DFT results

RbMn<sub>3</sub>O<sub>8</sub> (C2/m, monoclinic) | HSE06 hybrid DFT | size of the largest magnetic moment inside any manganese atomic sphere 2.70 μ_B
Cs<sub>2</sub>KCuCl<sub>6</sub> (Fm-3m, cubic) | HSE06 hybrid DFT | size of the largest magnetic moment inside any copper atomic sphere 0.88 μ_B | size of the largest magnetic moment inside any chlorine atomic sphere 0.15 μ_B